{"compound": "CaMnGe2O7", "space_group": "C2", "method": "PBEsol", "maximum spin magnetic moment on a single atom [Bohr magnetons]": 2.483}
{"compound": "KPrO2", "space_group": "R-3m", "system": "(11-20)-oriented surface, film thickness 3.6 Å", "method": "PBEsol", "remark": "doubtful: the result may have an error that comes from the set-up or the analysis", "maximum spin magnetic moment on a single atom [Bohr magnetons]": 1.676}
{"compound": "Zn17AgSe18", "space_group": "R3m", "method": "optB88-vdW", "remark": "doubtful", "maximum spin magnetic moment on a single atom [Bohr magnetons]": 0.000}
{"compound": "yttrium oxychloride", "space_group": "R-3m", "system": "tellurium dopant on a chlorine site, 1 of 8 replaced", "method": "HSE06+D3(BJ)", "remark": "doubtful: differences from other cells or methods may come from unequal k-meshes, smearings or other settings", "maximum spin magnetic moment on a single atom [Bohr magnetons]": 0.597}
{"compound": "MgPt2Ni", "space_group": "P4/mmm", "method": "HISS", "maximum spin magnetic moment on a single atom [Bohr magnetons]": 1.430}
{"compound": "GdCuO2", "space_group": "P63/mmc", "method": "PBEsol", "maximum spin magnetic moment on a single atom [Bohr magnetons]": 6.843}
{"compound": "Sr3VSi2O8", "space_group": "P-3m1", "system": "neutral Sr vacancy (23-fold site), 42-atom cell", "method": "PBEsol", "remark": "doubtful: the cell's symmetry or starting geometry may have kept it from a lower structure", "maximum spin magnetic moment on a single atom [Bohr magnetons]": 1.812}
{"compound": "Sc6ReO12", "space_group": "R-3", "system": "(11-20)-oriented surface, film thickness 9.2 Å", "method": "r2SCAN", "maximum spin magnetic moment on a single atom [Bohr magnetons]": 0.460}
{"compound": "Li2FeCoO4", "space_group": "Imm2", "method": "PBEsol", "maximum spin magnetic moment on a single atom [Bohr magnetons]": 0.920}
{"compound": "VO2", "space_group": "Cmcm", "method": "HSEsol", "maximum spin magnetic moment on a single atom [Bohr magnetons]": 1.591}
{"compound": "CaCrF5", "space_group": "C2/c", "method": "LDA", "maximum spin magnetic moment on a single atom [Bohr magnetons]": 2.943}
{"compound": "Hf4VS9Te", "space_group": "P3m1", "method": "HISS", "maximum spin magnetic moment on a single atom [Bohr magnetons]": 1.891}